DFT results

r2SCAN predicts that GeSiN2O (Cm, No. 8) (+1.5% (001) biaxial strain, out-of-plane dimension fixed) has a calculated band gap of 4.08 eV.

TM gives RaPH (R3m, No. 160) a calculated band gap of 1.00 eV.

PBEsol gives Au4AgIn (C2/m) (-1.6% uniaxial strain along [001]) a calculated band gap of 0.00 eV.

HSE06+D3(BJ) gives InAlO3 (Cmc2_1, No. 36) a calculated band gap of 4.21 eV.